{"formula": "LaGaH6", "sg": "R-3", "case": "temperature: 300, bands: hse06, carriers: holes, doping: 19", "xc": "strained cells' levels (r2SCAN, without spin-orbit coupling)", "DP constant for holes [eV]": 0.9}
{"formula": "LiCdInO3", "sg": "C2/c", "xc": "DFT (r2SCAN)", "static dielectric constant ε0": 23.6}
{"formula": "Nb2Te", "sg": "P4/nmm", "xc": "DFT (r2SCAN)", "phonon-limited resistivity along the most conductive direction at 300 K [micro-ohm cm]": 132.34}
{"formula": "BaSrPt", "sg": "Pnma", "xc": "DFT (r2SCAN)", "minimum plasma frequency over polarization directions [eV]": 1.73, "solar absorptivity of a planar surface [%]": 45, "localised surface plasmon Q factor (−ε1/ε2) for 633 nm light": 0.77, "R(633 nm) [%]": 60, "visible light transmittance of a film 10 nm thick [%]": 56}
{"formula": "BaZr2SbTe5", "sg": "Imm2", "xc": "r2SCAN+rVV10", "cell volume per atom [Å³ per atom]": 31.1}
{"formula": "Lu3SCl7", "sg": "P3m1", "xc": "HSE06+D3", "calculated Eg^dir [eV]": 4.91, "mass per unit volume [g/cm³]": 4.52, "formation energy with respect to competing phases [meV/atom]": 42}
{"formula": "Li4BaSb2", "sg": "P6_3/mmc", "xc": "DFT (r2SCAN)", "mass per unit volume [g/cm³]": 3.91, "formation energy with respect to competing phases [meV/atom]": 12, "cohesive energy (E_coh) [eV per atom]": 2.83}
{"formula": "HgSb2S4", "sg": "C2/m", "xc": "DFT (r2SCAN)", "remark": "without LO-TO splitting", "highest Γ-point phonon frequency [cm-1]": 355}
{"formula": "Lu4ReTe2", "sg": "I4/mcm", "xc": "r2SCAN+rVV10", "current spin polarisation (positive for majority spin) [%]": 0.0, "rms electron velocity at the Fermi level [10⁵ m/s]": 3.74, "lowest plasma frequency ωp along any direction [eV]": 0.88, "ρλ [10⁻¹⁶ Ω m²]": 33.8, "resistivity–mean free path product along the most favorable axis [10⁻¹⁶ Ω m²]": 12.7, "ρλ along the worst axis [10⁻¹⁶ Ω m²]": 203.1}
{"formula": "demicheleite-(Cl) (BiSCl)", "sg": "Pnma", "xc": "r2SCAN+rVV10", "mass per unit volume [g/cm³]": 5.81, "formation energy with respect to competing phases [meV/atom]": 14, "cohesive energy (E_coh) [eV per atom]": 3.13, "experiment": "density 6.04 g/cm³ (298 K, X-ray)"}
{"formula": "Th2Re2Si2C", "sg": "C2/m", "xc": "DFT (r2SCAN)", "formation energy per atom [eV per atom]": -0.66}
{"formula": "TlYSe2", "sg": "R-3m", "case": "temperature: 300", "xc": "Boltzmann equation in PET-MAD, on a structure that the potential relaxed and DFT didn't", "relative weight of the Wigner coherence term in κ_lat at 300 K (BTE with an ML interatomic potential) [%]": 5, "fractional four-phonon scattering rate Γ4/Γ_tot of heat-carrying phonons at 300 K from the Boltzmann transport equation (BTE) using an ML interatomic potential [%]": 20, "phonon MFP at 50% of cumulative κL at 300 K from the Boltzmann transport equation with an MLIP [nm]": 5.5}
{"formula": "KNaTe", "sg": "Pnma", "xc": "HSE06+D3", "formation energy per atom [eV per atom]": -1.19}
{"formula": "elpasolite K2NaScF6", "xc": "DFT (r2SCAN)", "total magnetic moment per atom [μ_B/atom]": 0.00}
{"formula": "LiBaSb", "sg": "P6_3/mmc", "xc": "DFT (r2SCAN)", "static dielectric constant ε0": 19.6}
{"formula": "LiBiS2", "sg": "R-3m", "xc": "r2SCAN, averaged at 300 K", "average hole effective mass [m₀]": 1.03}